Simulation summary

Calculations on PtPS4 (P-1) with r2SCAN+rVV10 yield a volume per atom of 24.0 Å³ per atom.

With r2SCAN+U, we obtain for Cd2Mn2O7 (P-1) a volume per atom of 12.4 Å³ per atom.

Calculations on SrCaNp2O8 (C2/m) with r2SCAN+U yield a volume per atom of 13.3 Å³ per atom.

With r2SCAN, we obtain for Ti6PdIn (Pm-3) a volume per atom of 17.0 Å³ per atom.

With r2SCAN, we obtain for NaVCl2F4 (C2/m) a volume per atom of 20.8 Å³ per atom.

With r2SCAN, we obtain for Hf2Zr6Pd3Ag (P4/mmm) a volume per atom of 20.2 Å³ per atom.

Calculations on La6IrTe5 (C2/m) with r2SCAN+rVV10 yield a volume per atom of 33.2 Å³ per atom.

Calculations on RbNaPaS3 (P21/m) with r2SCAN+rVV10 yield a volume per atom of 26.8 Å³ per atom.

Calculations on BaMg5Au3 (Cmcm) with r2SCAN yield a volume per atom of 23.7 Å³ per atom.

With r2SCAN, we obtain for ZrFe2Pd8 (C2/m) a volume per atom of 15.0 Å³ per atom.

Calculations on K8Au2OSe (Cmmm) with r2SCAN yield a volume per atom of 41.5 Å³ per atom.

With r2SCAN, we obtain for NiAu2Te2 (Ibam) a volume per atom of 21.0 Å³ per atom.